Calculated properties

[HSE06 on r2SCAN geometries] a-InGaZnO4, O atom (bonded to 1 In and 2 Ga; 3.43 Å from the defect) at an O vacancy holding one H (charge +1; as H on metal; the missing O was bonded to 1 In and 2 Ga; nearest metals Ga at 1.9 Å, Ga at 2.1 Å, In at 2.3 Å, Zn at 2.8 Å and Zn at 3.1 Å) (remark: such values missed their lab check; a learned potential made the glass; includes a lasting rearrangement of the glass): quadrupole coupling C_Q of ¹⁷O = 5.60 MHz